DFT results

ε-FeSi (P213), (001) surface, 6.6 Å film by r2SCAN meta-GGA (remark: doubtful) -> work function 4.49 eV